First-principles data

InGaZnO4 in P2/m, interstitial In, with its cations ordered, in its lowest form at each charge / DFT-HSE06 (remark: not checked against measurements) / defect relaxation volume in charge state +3 at E_F = E_VBM: 32.1 Å³ / ΔV_rel (q = +3, E_F = E_C): 43.2 Å³ / strain derivative of the defect formation energy, dE_f/dε, for biaxial tension in the (001) plane, q = +3, E_F at the VBM: 231 meV/% / ∂E_form/∂ε for [100] uniaxial loading with free lateral relaxation, tensile strain positive, charge +3, Fermi energy at the VBM: 19 meV/%